Calculated properties

According to SCAN+rVV10, wurtzite indium monophosphide [P6_3mc, #186] (+1.5% [1-100] uniaxial strain, lateral dimensions fixed) has a strain energy per atom of 1.441 meV per atom and a uniaxial stress σ (positive in tension) of 1.607 GPa.

According to LDA, ordered In0.5Al0.5S [Pnma, #62] has a formation energy from the elements of -0.81 eV atom⁻¹.